Computed values

a-InGaZnO$_{4}$ obtained at a quenching rate of 270 K ps⁻¹, O atom (bonded to 1 In, 1 Ga and 2 Zn; 3.18 Å from the defect) at an O vacancy holding one H (charge +1; as H on metal; the missing O was bonded to 1 In and 3 Zn; nearest metals Zn at 1.9 Å, Zn at 2.3 Å, In at 2.6 Å, Zn at 2.9 Å and Ga at 3.2 Å)
functional: r²SCAN
remark: not checked against measurements; a learned potential made the glass; includes a lasting rearrangement of the glass; without the cell's charged background, about 0.2 eV higher per unit of positive charge; with the core hole its sign may differ
initial-state O 1s binding-energy shift (relative to its element's mean in the defect-free film): 0.19 eV
initial-state O 1s binding-energy shift (relative to the same atom without the defect): -0.66 eV